Calculated properties

| Formula | Symmetry | Case | Theory | Remark | Result |
|---|---|---|---|---|---|
| gaseous GeH2(AsH3) | - | name: (arsine)dihydridogermanium | binary-encounter-Bethe (BEB) theory on Hartree-Fock orbitals with an ωB97M-V threshold | this method missed its lab check | peak total electron-impact ionization cross section 10.2 Å² |
| hydroxylated α-Al2O3(0001), with 15.3 bridging OH per nm² | - | reaction Cr(CO)6 → Cr(CO)5* + CO (neutral ligand's displacement), 1.37 nm² cell | r2SCAN+rVV10 | - | zero-point correction to the adsorption energy before reaction 0.01 eV; zero-point correction to the reaction energy (from the separated reactants to the separated products) -0.08 eV |
| gallium arsenide (GaAs) | - | Si$_\text{Ga}$–O$_\text{As}$ complex, charge +1, spin 1/2, about C1 symmetry, nucleus: As with 4 Ga at 2.44 to 2.45 Å, 2.45 Å from the atom with the most spin | HSE06 hybrid DFT | this charge is never the stable one; the isotropic part lacks core polarization; in a test radical the isotropic part was over 25% off the all-electron value | principal ⁷⁵As hyperfine value (smallest in size) 67.8 MHz; principal ⁷⁵As hyperfine value (middle in size) 72.3 MHz; principal ⁷⁵As hyperfine value (largest in size) 132 MHz |
| gallium nitride (GaN) | - | Pt$_\text{Ga}$ center, q = +2, S = 1/2, approximate Cs symmetry | DD-PBE0 on HSE06 geometries | - | net spin on all the Ga atoms 0.04 electrons; net spin on all the N atoms 0.56 electrons; net spin on all the Pt atoms 0.40 electrons |
| amorphous HfO2 with 6.7 OH per nm², then modified (added HF: 6.7 per nm²) | - | recoil ejection of H2O from the surface, H$_{2}$O kicked as a whole along the outward surface normal, no covalent bonds to the surface, H outermost, 1.19 nm² cell, 0 K | r2SCAN molecular dynamics | not checked against measurements; a learned potential made the glass | outward kinetic energy left to the H2O once it has escaped (estimated after a recoil of 1.073 eV) 0.08 eV; outward kinetic energy left to the H2O once it has escaped (estimated after a recoil of 1.788 eV) 0.81 eV |
| (0001) face of wurtzite-structure ZnO after hydroxylation, carrying 5.6 OH bridges per nm² | - | surface Zn atom (bonded to 4 O; 1.2 Å below the adsorbate-free surface's top heavy atom) beside intact adsorbed H2S, adsorbate coverage of 0.92 per nm² | r2SCAN ΔSCF on r2SCAN+rVV10 geometries | its lab check passed, but had no case like this; the slab has an unscreened polarization field; the slab's own field lowers the top's lines by roughly 0.2 eV against the substrate's; its calibration, in a metal, may not carry over; at best metastable, as a reacted form is lower; a bond of the surface opens | core-level Zn 2p3/2 binding energy (from the vacuum level of the adsorbate-free surface, calibrated to one measured line) 1024.10 eV |
| the reaction Ir(hfac)* → Ir(CF3C(O)CC(CF3)O)* + H* on Ir(100) | - | hfac: hexafluoroacetylacetonate | rev-vdW-DF2 | - | C-H distance in the transition state (breaking bond) 1.48 Å; magnitude of the transition state's imaginary frequency (rigid slab) 844 cm-1; net Bader charge on the adsorbate in the transition state -0.71 e; zero-point correction to the forward barrier -0.16 eV |
| amorphous In-Ga-Zn oxide (In:Ga:Zn = 1:3:6) | - | Ga atom (bonded to 4 O; 3.36 Å from the defect) at interstitial H (charge -1; as a hydroxyl; nearest metals Zn at 2.3 Å, Zn at 2.3 Å, Zn at 2.6 Å, Zn at 2.7 Å and In at 2.8 Å) | r2SCAN meta-GGA | such values missed their lab check; a learned potential made the glass; metals trap two of the electrons, and in HSE06 such forms are almost never as stable as charge +1 | quadrupole coupling C_Q of ⁷¹Ga -18.9 MHz; field-gradient asymmetry η 0.84 |
| dangling bond of N3≡Ga• type near the SiO$_{2}$ interface with both polar faces of Al$_{0.25}$Ga$_{0.75}$N | - | 0.6 Å into the Al0.25Ga0.75N from interface 1, the metal face, (0001), of Al0.25Ga0.75N against SiO2, total charge 0, reaction: among the atoms of Ga-H + HCl, a step that breaks Ga-O, Ga-H and Cl-H and forms Al-Cl and H-H | r2SCAN meta-GGA | one path at one site in one model; an end point may not be fully relaxed; may include a change elsewhere in the stack; the path dips below its end; not checked against measurements | energy of the final state relative to the neutral passivated site alone and HCl in the gas -0.56 eV |
| pristine rutile GeO$_{2}$(110) | - | etch step CF4(g) → CF3 (on 1 O) + F (on 1 Ge) (CF4 breaking its C-F bond), lateral cell size: 1.07 nm² | r2SCAN+rVV10 | sensitive to the slab's thickness | highest occupied level of the slab (before the step, relative to vacuum) -8.28 eV; lowest unoccupied level of the slab (before the step, relative to vacuum) -6.02 eV; change in the cell's outward dipole (at the transition state, from the surface before the step) 1.14 e Å |
| ordered AlSb$_{0.125}$As$_{0.875}$ | F$\bar{4}$3m, #216 | Si$_\text{i}$ center, ordered phase of the alloy | r2SCAN with HSE06 band edges | a lower state may be missing; a charge may not be stable | transition level above valence band (+2/+1) 1.10 eV; transition level below conduction band (+2/+1) 0.55 eV; transition level above valence band (+1/0) 1.19 eV; transition level below conduction band (+1/0) 0.46 eV |
| RhCl3 adsorbed on Rh(111) already carrying 7.0 CH3 adsorbates per square nanometre | - | 1.01 nm² cell | optB88-vdW//rev-vdW-DF2 | the same calculation in rev-vdW-DF2 missed its lab check on clean surfaces | adsorption energy (negative if bound) -3.72 eV |
| dinickel silicide (Ni$_{2}$Si) | Pnma, #62 | free-standing 0.74 nm thick (100) film, 18 atomic planes thick, nickel outermost on each side, initially 0.63 Å from the nickel plane beneath, conduction along [001] at 300 K | r2SCAN meta-GGA | not checked against measurements | ballistic conductance per width (Fermi level shifted by -0.2 eV) 4.83 G₀/nm; ballistic conductance per width (Fermi level shifted by -0.1 eV) 5.13 G₀/nm; ballistic conductance per width (Fermi level shifted by +0.1 eV) 4.90 G₀/nm; ballistic conductance per width (Fermi level shifted by +0.2 eV) 4.89 G₀/nm |
| amorphous indium zinc oxide with an atomic In:Zn ratio of 5:1 | - | O atom (bonded to 3 In and 1 Zn; 3.52 Å from the defect) at interstitial H (charge -1; as H on metal; nearest metals Zn at 1.7 Å, In at 1.9 Å, In at 2.3 Å, In at 3.1 Å and In at 3.4 Å) | LAK on r2SCAN geometries | such values missed their lab check; a learned potential made the glass; usually not the lowest form at this charge | quadrupole coupling C_Q of ¹⁷O 3.12 MHz |
| polar orthorhombic (Pca21) ZrO2 with Ce on 12.5% of the cation sites, with the dopants filling adjacent cation planes in turn, normal to the polar phase's a axis | - | stress-free, Zr28Ce4O64 cell, single domain, axis 1 the long one and 3 along the polarization as counted from fluorite | r2SCAN meta-GGA | not checked against measurements | elastic constant C44 81 GPa; elastic constant C55 75 GPa; elastic constant C66 108 GPa |
| interstitial O near the interface of amorphous Al2O3 on amorphous InGaZnO4 | - | 1.5 Å into the amorphous InGaZnO4 from interface 2, bonded to 1 In + 2 O at charge +2, bonded to 1 Al + 1 Ga + 1 In + 1 Zn at charge -2, Fermi level at the VBM of amorphous InGaZnO4, against O2 molecules | HISS | one site in one model; not checked against measurements | formation energy (charge +1) -1.31 eV; formation energy (charge 0) 0.87 eV |